the reaction of HF with Si(OH)F2–OSiH3 (model compound for SiO2) that cleaves the Si–O linkage in aqueous solution (1 further explicit water, etchant at 1 mol/L, associative path) was studied in ωB97M-V/SMD//B3LYP-D4 (remark: this method missed its lab check), where its gas-phase electronic energy term in the Gibbs free energy barrier ΔG‡ at 25 °C equals 36.5 kJ/mol, its contribution of implicit solvation to the free energy of activation at 25 °C equals -42.9 kJ/mol, its ZPE part of the Gibbs barrier (25 °C) equals 9.7 kJ/mol, its thermal enthalpy component of the free energy barrier at 25 °C equals -3.6 kJ/mol and its entropic component of the activation free energy (−TΔS, 25 °C) equals 50.6 kJ/mol.
Within ωB97M-V/SMD//B3LYP-D4, Si–Si bond breaking by HF attack on SiF3-SiH2SiH3 in water (cluster model for Si) (3 further explicit waters, etchant at 1 mol/L, associative path) (remark: this method missed its lab check; B3LYP-D4 and ωB97M-V disagree, so the saddle may be misplaced) is found to have a gas-phase electronic energy term in the Gibbs free energy barrier ΔG‡ at 25 °C of 81.4 kJ/mol, a contribution of implicit solvation to the free energy of activation at 25 °C of -34.8 kJ/mol, a ZPE part of the Gibbs barrier (25 °C) of -0.4 kJ/mol, a thermal enthalpy component of the free energy barrier at 25 °C of 3.2 kJ/mol and an entropic component of the activation free energy (−TΔS, 25 °C) of 42.9 kJ/mol.